First-principles data

Sr2CN2Cl2 [C2/m], (100) surface, 9.5 Å film | HSE06@PBE | E_vac − E_VBM: 5.47 eV
Ge5SSe2Te2(010) surface [Cm, No. 8], 8.0 Å film | DFT (PBEsol) | E_vac − E_VBM: 4.75 eV
Sn2Pd2TaSc(11-20) surface [R3m, No. 160], 4.5 Å film | DFT (PBE) | E_vac − E_VBM: 4.14 eV
tetragonal zircon bismuth vanadium tetraoxide(110) surface, 10.3 Å film | DFT (PBEsol) | E_vac − E_VBM: 7.65 eV
In2AlAs2Sb [Imm2], (100) surface, 6.4 Å film | r2SCAN meta-GGA | E_vac − E_VBM: 5.09 eV
CaC2-I [I4/mmm], (110) surface, 10.8 Å film | r2SCAN meta-GGA | E_vac − E_VBM: 5.18 eV
ordered GaAs0.5P0.5(010) surface [Cm, No. 8], 11.7 Å film | DFT (PBE) | E_vac − E_VBM: 5.17 eV
Bi5SbSeTe8 [Cm, No. 8], 2D form, 1 layer | PBE+D3 | E_vac − E_VBM: 5.20 eV